{"formula": "Al1 Zr1", "sg": "P6̄m2, #187", "xc": "r2SCAN", "density of states within about 0.4 eV of the Fermi level [states/eV per atom]": 0.959}
{"formula": "PdTe2", "sg": "P-3m1", "case": "neutral B interstitial, 27-atom cell", "xc": "PBEsol", "density of states within about 0.4 eV of the Fermi level [states/eV per atom]": 0.483}
{"formula": "L21 Ni₂MnSn", "xc": "r2SCAN", "density of states within about 0.4 eV of the Fermi level [states/eV per atom]": 0.574, "spin polarisation near the Fermi level [%]": -30.67, "largest spin moment on one atom [μB]": 3.881}
{"formula": "Au2 In3 Sn1", "sg": "R3m, #160", "case": "Sn_In⁰ defect (site 2 of 3), supercell size: 24 atoms", "xc": "PBE+D3", "density of states within about 0.4 eV of the Fermi level [states/eV per atom]": 0.357}